PBEsol predicts that a random distribution of interstitial carbon in cobalt disilicide (Fm-3m) (concentration of 5.8 per 100 lattice sites, starting from the MLIP-selected site) (remark: the interstitials may not be on their most stable site; many defects may have changed form on relaxing; not fully relaxed) has an energy difference per interstitial atom for the alternative start near sites of Co, those atoms displaced between the sites of -0.07 eV and a change in energy per interstitial if begun instead on the site that a DFT search chose of -0.21 eV.